{"compound": "gas-phase reaction B(NEtMe)3 + HF → BF(NEtMe)2 + HNEtMe", "method": "transition-state theory on ωB97M-V//PBE0-D3(BJ)", "remark": "not checked against measurements; the barrier from the reactants' complex may be much higher", "log10 of the rate per molecule in s⁻¹ under 100 Pa of the co-reactant (200 °C)": -2.1, "log10 of the rate per molecule in s⁻¹ under 100 Pa of the co-reactant (300 °C)": -1.3, "log10 of the rate per molecule in s⁻¹ under 100 Pa of the co-reactant (400 °C)": -0.7}
{"compound": "gas-phase reaction BH3 + H2S → BH2(SH) + H2", "method": "transition-state theory on r²SCAN-D4//PBE0-D3(BJ)", "remark": "not checked against measurements; the barrier from the reactants' complex may be much higher", "log10 of the rate per molecule in s⁻¹ under 100 Pa of the co-reactant (200 °C)": 4.7, "log10 of the rate per molecule in s⁻¹ under 100 Pa of the co-reactant (300 °C)": 4.5, "log10 of the rate per molecule in s⁻¹ under 100 Pa of the co-reactant (400 °C)": 4.4}
{"compound": "gas-phase reaction SiMe3(OMe) + NH3 → SiMe3(NH2) + MeOH", "method": "transition-state theory on ωB97M-V//PBE0-D3(BJ)", "remark": "not checked against measurements; the barrier from the reactants' complex may be much higher", "log10 of the rate per molecule in s⁻¹ under 100 Pa of the co-reactant (200 °C)": -14.0, "log10 of the rate per molecule in s⁻¹ under 100 Pa of the co-reactant (300 °C)": -11.2, "log10 of the rate per molecule in s⁻¹ under 100 Pa of the co-reactant (400 °C)": -9.1}
{"compound": "gas-phase reaction TiCp2Cl2 + H2 → TiCp2HCl + HCl", "method": "transition-state theory on CCSD(T)//PBE0-D3(BJ)", "remark": "not checked against measurements", "log10 of the rate per molecule in s⁻¹ under 100 Pa of the co-reactant (200 °C)": -11.4, "log10 of the rate per molecule in s⁻¹ under 100 Pa of the co-reactant (300 °C)": -8.8, "log10 of the rate per molecule in s⁻¹ under 100 Pa of the co-reactant (400 °C)": -6.9}
{"compound": "the gas-phase reaction MoCp2H2 + NH3 → MoCpH2(NH2) + CpH", "method": "transition-state theory on CCSD(T)//PBE0-D3(BJ)", "remark": "not checked against measurements; the saddle lies below the separated products; a ground state's spin is unsure; the barrier from the reactants' complex may be much higher", "log10 of the rate per molecule in s⁻¹ under 100 Pa of the co-reactant (200 °C)": -21.2, "log10 of the rate per molecule in s⁻¹ under 100 Pa of the co-reactant (300 °C)": -17.0, "log10 of the rate per molecule in s⁻¹ under 100 Pa of the co-reactant (400 °C)": -14.1}
{"compound": "gas-phase reaction Te(NEtMe)2 + H2O → Te(NEtMe)(OH) + HNEtMe", "method": "transition-state theory on PBE0-D3(BJ)", "remark": "not checked against measurements; the barrier from the reactants' complex may be much higher", "log10 of the rate per molecule in s⁻¹ under 100 Pa of the co-reactant (200 °C)": -0.8, "log10 of the rate per molecule in s⁻¹ under 100 Pa of the co-reactant (300 °C)": -0.3, "log10 of the rate per molecule in s⁻¹ under 100 Pa of the co-reactant (400 °C)": 0.1}
{"compound": "gas-phase reaction Ba(Me-amd)2 + H2O → Ba(OH)(Me-amd) + HMe-amd", "system": "Me-amd: N,N'-dimethylacetamidinato", "method": "transition-state theory on CCSD(T)//PBE0-D3(BJ)", "remark": "not checked against measurements; the saddle lies below the separated products; the reactants first form a complex; the barrier from the reactants' complex may be much higher", "log10 of the rate per molecule in s⁻¹ under 100 Pa of the co-reactant (200 °C)": 6.5}
{"compound": "gas-phase reaction WCp2H2 + NH3 → WCpH2(NH2) + CpH", "method": "transition-state theory on ωB97M-V//PBE0-D3(BJ)", "remark": "not checked against measurements; the saddle lies below the separated products; the barrier from the reactants' complex may be much higher", "log10 of the rate per molecule in s⁻¹ under 100 Pa of the co-reactant (200 °C)": -20.1, "log10 of the rate per molecule in s⁻¹ under 100 Pa of the co-reactant (300 °C)": -16.2, "log10 of the rate per molecule in s⁻¹ under 100 Pa of the co-reactant (400 °C)": -13.4}